Computed values

r²SCAN+rVV10 run on acetylacetone (enol) adsorbed on hydroxylated monoclinic HfO2(-111), with 2.3 terminal OH, 2.3 bridging OH and 2.3 H2O per nm², molecular adsorption, coverage 0.76 nm⁻² (remark: at best metastable, as a reacted form is lower in r2SCAN+rVV10) finished: shortest interfacial O-Hf bond, adsorbate O to substrate Hf = 2.23 Å, shortest donor-H-to-acceptor distance in O-H···O hydrogen bonds from the surface = 1.90 Å, largest O-H bond length change upon adsorption = -0.038 Å, largest-magnitude change in C-C bond length on adsorption (signed) = -0.014 Å